DFT results

Compound & Case & Theory & Remark & ΔE_B^final(Zr 3d), screening term only, vs. the same atom without the defect [eV] \\
\hline
amorphous Al₂O₃ capped with amorphous ZrO₂ & Zr atom (bonded to 5 O at 2.05 to 2.14 Å; 2.5 Å from the defect's centre; 0.9 Å into the amorphous ZrO2 from the interface) at an O vacancy (charge -1; spin moment 1 μB; 1.9 Å into the amorphous ZrO2 from the interface) in a stack & PBEsol ΔSCF on HSE06 geometries & atoms' shifts narrowly missed their lab check; one small model of the interface; includes a move of the unpaired electrons, which photoemission may not show & -0.88 \\